Formula  Symmetry  System  experiment  Functional  Remark  Result
clean anatase TiO2(101)  -  top Ti atom (originally bonded to 5 O) carrying 4 OCH3 (the surface has 4 H on its O atoms), in-plane supercell area: 1.55 nm2  -  r2SCAN+rVV10  a state may be metastable  Bader charge of the Ti atom 2.31 e; total Bader charge of the ligands -2.15 e; outward displacement of the Ti atom 2.48 Å; length of the Ti atom's shortest bond to the surface 2.19 Å; number of the Ti atom's remaining bonds to the surface 2
Si-Si bond cleavage in SiH(SiH3)(OH)-SiH3 (a cluster model of silicon) by OH⁻ in aqueous solution  -  with 3 extra explicit water molecules and 1 M etchant, via an associative route  -  ωB97M-V/SMD//B3LYP-D4  this method missed its lab check  gas-phase electronic part of the Gibbs energy barrier at 25 °C 29.9 kJ/mol; continuum solvation part of the Gibbs energy barrier at 25 °C 6.7 kJ/mol; zero-point part of the Gibbs energy barrier at 25 °C 2.5 kJ/mol; thermal enthalpy part of the Gibbs energy barrier at 25 °C -5.5 kJ/mol; entropic (-TΔS) part of the Gibbs energy barrier at 25 °C 15.3 kJ/mol
AlN(0001) surface terminated by NH2 on three quarters of the top Al and by NH3 on the remaining quarter  -  reaction Mo(CO)6 → Mo(CO)5* + CO, 1.00 nm² slab cell, gas phase at 10 Pa  -  transition-state theory on r2SCAN+rVV10  this method missed its lab check on sticking probabilities; the polar slab has an unscreened field  log10 of the net rate per site in s⁻¹, ignoring competing reactions (150 °C) -11.7; log10 of the net rate per site in s⁻¹, ignoring competing reactions (250 °C) -9.4; log10 of the net rate per site in s⁻¹, ignoring competing reactions (350 °C) -7.8; log10 of the net rate per site in s⁻¹, ignoring competing reactions (450 °C) -6.6
Ru(cyclo[C(CHCH3)CHCHCHCHCH])(ads) on ruthenium (10-11)  -  -  -  rev-vdW-DF2  this method missed its lab check  formation energy (against Ru(s), CH4(g) and H2(g)) 5.76 eV
bare TiN(100)  -  reaction [C4H7O]* + Ru(dmbd)(CO)3 → [C4H7O]Ru(dmbd)(CO)2* + CO (Ru(dmbd)(CO)3 = tricarbonyl(2,3-dimethylbutadiene)ruthenium) at a full inhibitor layer of butanal (bound by butanal → C4H7O* + ½ H2; 5.6 per nm²), 1.78 nm² cell, gas at 10 Pa  -  transition-state theory on rev-vdW-DF2//r2SCAN+rVV10  not checked against measurements; a spectator ligand has slipped on or left its metal; with estimated vibrations  Arrhenius activation energy of the reaction from the adsorbed state (250 °C) 3.31 eV; log10 of the rate constant of the reaction from the adsorbed state in s⁻¹ (250 °C) -20.8; log10 of the reverse rate constant in s⁻¹ (250 °C) 12.0; log10 of the reaction probability per collision (250 °C) -34.8
amorphous InGaZnO4 film surface with an areal OH density of 6.9/nm²  -  HfCl4 adsorbed on a full inhibitor layer of butanethiol (bound by BuSH + OH* → C4H9S* + H2O; 5.2 per nm²), less one molecule per cell,, 1.16 nm² periodic slab model  -  r2SCAN+rVV10  not checked against measurements; includes a rearrangement of the surface; one patch of a glass that a learned potential made; the slab has a lower form  molecular adsorption energy (negative if bound) -0.98 eV
CH3 on the Si/Ti-terminated (0001) surface of Ti5Si3  -  -  -  r2SCAN+rVV10//rev-vdW-DF2  the same calculation in rev-vdW-DF2 missed its lab check; run without spin, with rev-vdW-DF2's change with spin added; the program warned about an electronic state  adsorption energy (negative if bound) -3.15 eV; formation energy (against CH4(g) and H2(g)) -0.80 eV
CHOH* → COH* + H* step on ruthenium/silicon-terminated CsCl-type RuSi(110)  -  -  -  rev-vdW-DF2  -  C-H distance in the transition state (breaking bond) 1.45 Å; magnitude of the transition state's imaginary frequency (rigid slab) 523 cm-1; net Bader charge on the adsorbate in the transition state -0.87 e; zero-point correction to the forward barrier -0.14 eV
α-cristobalite SiO2(101) with 4.9 Si-H per nm²  -  O atom (in OH; bonded to H, and to Si of the surface) of reacted atomic O (turned into OH (with H from the slab, on Si)), adsorption density 0.61 nm⁻²  -  r2SCAN ΔSCF on r2SCAN+rVV10 geometries  not checked against measurements; other products may be lower  core-level O 1s binding-energy shift (relative to O bonded to 2 H in gaseous H2O) -1.33 eV; initial-state part of the O 1s shift (relative to O bonded to 2 H in gaseous H2O) 0.48 eV; final-state (screening) part of the O 1s shift (relative to O bonded to 2 H in gaseous H2O) -1.81 eV
bare W(110)  -  O atom (in Cl3MoO; bonded to Mo, and to W of the surface) of the adsorbed product of the step MoOCl4 → MoOCl3* + Cl*, coverage 0.88 per nm²  -  PBEsol ΔSCF on r2SCAN+rVV10 geometries  its lab check passed, but had no case like this; not fully relaxed in its magnetic state; the product may have lower forms  core-level O 1s binding energy (from the Fermi level, calibrated to one measured line) 530.18 eV
gas-phase dissociative electron attachment e⁻ + HfCl4(NMe3) → HfCl4⁻ + NMe3  -  -  -  PBE0-D3(BJ)//ωB97X-D3(BJ)  not checked against measurements  thermochemical threshold energy at 0 K -0.10 eV
amorphous Al2O3 film surface with an areal OH density of 7.2/nm²  -  Mo(CO)6 adsorbed on a full inhibitor layer of hexanethiol (bound by HexSH + OH* → C6H13S* + H2O; 4.5 per nm²), less one molecule per cell,, 1.11 nm² periodic slab model  -  r2SCAN+rVV10  not checked against measurements; one patch of a glass that a learned potential made; the slab has a lower form  molecular adsorption energy (negative if bound) -0.55 eV
bare, unpassivated (110) RuAl  -  F atom (bonded to Si, and to Ru of the surface) of intact adsorbed SiF4, adsorption density 1.00 nm⁻²  -  r2SCAN+rVV10  partly dissociated, with a bond stretched by over 18%; at best metastable, as a reacted form is lower  bond length F-Si 1.65 Å; bond length F-Ru (to the surface) 2.36 Å; height above the adsorbate-free surface's top heavy atom 2.3 Å
the reaction CH3NCH2* → CH3NCH* + H* on N-terminated ε-TaN(10-11)  -  -  -  r2SCAN+rVV10//rev-vdW-DF2  not checked against measurements  reaction energy (each species adsorbed separately) -0.78 eV
H at an interstitial site in amorphous In-Ga-Zn oxide (In:Ga:Zn = 2:3:1 at. ratio)  -  simulation cell of 174 atoms, sample ID 7, Fermi level at the conduction band bottom, energies vs. ½H2  -  HISS  a learned potential made the glass; not checked against measurements  formation energy at the most stable site (charge +1) -0.86 eV; formation energy at the most stable site (charge -1, counting only the hydride at -1) -0.03 eV; formation energy at the most stable site (charge -1, as a hydroxyl beside two trapped electrons) 0.12 eV
(Sc, Nb) co-doped SrTiO3 perovskite (1 Sc and 1 Nb on Ti sites per 4 f.u.)  -  most favorable arrangement found, cell and ions relaxed, space group P1, pseudo-cubic axes with a ≤ b ≤ c, monodomain fixed-strain response at 0 K  -  DFT (LDA)  the same calculation in r2SCAN+rVV10 missed its lab check; functionals disagree on how polar it is; the cell is polar, so this may be a frozen ferroelectric's response; omits the quantum motion that keeps real SrTiO3 non-polar  lowest principal static permittivity 102; middle principal static permittivity 315; highest principal static permittivity 468
1T-HfTe2  #164  relaxed using the r2SCAN functional  -  LAK  without dispersion, so weakly bound layers or chains may lie too far apart; its Fermi surface is small, so slight doping could change this greatly; it has a gap, or nearly one, in some functional, so may be no metal; the lattice has imaginary phonons at 295 K in one or more functionals  ballistic conductance per area (across the (0001) plane) 0.00609 ×10¹⁵ S/m²; ballistic conductance per area (across the (10-10) plane) 0.0170 ×10¹⁵ S/m²; ballistic conductance per area (across the (11-20) plane) 0.0170 ×10¹⁵ S/m²; ballistic conductance per area (across the (10-11) plane) 0.0156 ×10¹⁵ S/m²
the gas-phase silylation ScCl3 + SiH4 → Sc(SiH3)Cl2 + HCl  -  -  -  ωB97M-V//ωB97X-D3(BJ)  not checked against measurements; the saddle lies below the separated products  activation enthalpy at 298 K (from separated reactants, singlet path) 159.3 kJ/mol
formation of RhH(NH2)Cl3 from RhCl3 and NH3 by gas-phase oxidative addition  -  -  -  PW6B95-D3(BJ)//ωB97X-D3(BJ)  the same calculation in ωB97M-V missed its lab check on activation energies; a ground state's spin is unsure  activation enthalpy at 298 K (from separated reactants, triplet path) 57.8 kJ/mol
interstitial oxygen in amorphous gallium zinc oxide (Ga:Zn = 2:1)  -  site forming a peroxide in charge state 0, one O bonded to Ga (1.89 Å) and Zn (2.22 Å), the other to Ga (1.86 Å) and Zn (2.05 Å)  -  DFT-r2SCAN  a learned potential made the glass; not checked against measurements, and a related check on crystals missed; one site in one model  transition level above valence band (0/-2) 0.64 eV
beta-O2Pt  #58  -  O2Pt (phase not stated): formation enthalpy -134 kJ/mol (298 K)  optB88-vdW//rev-vdW-DF2  not checked against measurements  formation energy -0.7 eV per atom
C2H5/θ-CuAl2(001), Al-terminated surface  -  periodic surface cell of 1.46 square nanometres  -  rev-vdW-DF2  the surface itself rearranges  work function (10.3 per nm²) 4.11 eV; mean Bader charge per adsorbate (10.3 per nm²) -0.69 e
amorphous In-Ga-Zn oxide (In:Ga:Zn = 5:1:6)  -  O atom (bonded to 4 Zn at 1.89 to 2.03 Å) (the lower in coupling of 2 such), defect-free, quenched sample 2  -  DFT-r2SCAN  such values missed their lab check; a learned potential made the glass  quadrupole coupling C_Q of ¹⁷O -1.06 MHz; field-gradient asymmetry η 0.24
H at an interstitial site in amorphous In-Ga-Zn oxide (In:Ga:Zn = 2:1:2 at. ratio)  -  q = +1, hydroxyl, d(O–Zn) = 1.99, 2.08 Å, d(O–Ga) = 2.05 Å, d(H···O) = 2.34 Å to the next O  -  DFT-r2SCAN  a learned potential made the glass; this method's wavenumbers just missed their lab check  harmonic O-H stretch wavenumber 3680 cm-1; O-H bond length 0.969 Å; Bader charge of H 0.57 e
amorphous Si3N4 with 4.3×10¹⁴ cm⁻² NH2 and 4.3×10¹⁴ cm⁻² NH  -  Mo(CO)6 adsorbed, 1.16 nm² periodic slab model  -  ωB97M-V//r2SCAN+rVV10  not checked against measurements; one patch of a glass that a learned potential made; the slab has a lower form  molecular adsorption energy (negative if bound) -0.60 eV
coherent epitaxial Fe layer on an fcc Co(111) substrate  -  2 monolayers  -  r2SCAN+rVV10  -  work function 5.25 eV; shortest distance from the first layer to substrate Co 2.50 Å; Bader charge per atom of the first layer 0.08 e; magnitude of the top layer's Hirshfeld spin moment per atom 2.81 μB; top layer's d-band centre relative to the Fermi level -1.10 eV
hexagonal CSi  #186  Si PKA, 4H structure, one of the nonequivalent lattice sites, 4-fold coordinated by C, 192-atom simulation cell, T = 0 K, initial velocity along [-0.2 -0.8 1 0.35] at 54° to a nearest-neighbor direction, aimed 0.7 Å wide of the Si atom 4.3 Å ahead  -  r2SCAN molecular dynamics  -  farthest excursion of the struck atom (after a recoil of 11.9 eV) 1.54 Å; farthest excursion of the struck atom (after a recoil of 14.3 eV) 1.96 Å; farthest excursion of the struck atom (after a recoil of 17.2 eV) 2.24 Å; farthest excursion of the struck atom (after a recoil of 20.6 eV) 2.43 Å; farthest excursion of the struck atom (after a recoil of 24.8 eV) 2.61 Å; farthest excursion of the struck atom (after a recoil of 29.7 eV) 2.78 Å
tetragonal (P42/nmc) HfO2 with uncompensated vacancies on 1.56% of the O sites  -  clamped to the polar phase's (111) plane at +2% biaxial strain, in its own lowest orientation, Hf32O63 cell  -  DFT (LDA)  not checked against measurements; the tetragonal cell is distorted, and is tetragonal only on average  mean optical permittivity 5.30
aqueous cleavage of the Ge-O bond of GeH(GeH3)2-OH (a cluster model of germanium) by HF2⁻  -  with 3 extra explicit water molecules and 1 M etchant, via an associative route  -  PBE0-D3(BJ)/SMD//B3LYP-D4  this method missed its lab check  Gibbs energy barrier at 25 °C (largest rise from the reactants or any minimum reached first) 52.9 kJ/mol; log10 of the Eyring rate per bond in s⁻¹ (25 °C, 1 mol/L of etchant) 3.5
(313) twin in C54-type TiSi2  -  axis convention a < b < c (shortest to longest)  -  DFT-r2SCAN  -  radius of the largest interstitial hole, to the nearest nucleus 2.30 Å
Al(Me-amd)(CH3)* on mixed Al/Sc-terminated Al3Sc(111)  -  Me-amd: N,N'-dimethylacetamidinate  -  optB88-vdW//rev-vdW-DF2  the same calculation in rev-vdW-DF2 missed its lab check  formation energy (against Al(s), CH4(g), NH3(g) and H2(g)) 2.47 eV
Si  -  tellurium substitutional, q = +1, S = 1/2, n_def = 1 × 10²⁰ cm⁻³, T = 300 K, RTA solution, no scattering by free electrons or holes  -  HSE06 (partly with r2SCAN force constants) + T-matrix and Boltzmann transport  the same calculation in r2SCAN missed its lab check on dopants that give free carriers; leaves out scattering by the defect's spin or reorientation; from a small supercell, whose images affect the defect strongly  phonon frequency (below which 50% of the heat is carried) 1.4 THz; phonon mean free path (below which 50% of the heat is carried) 980 nm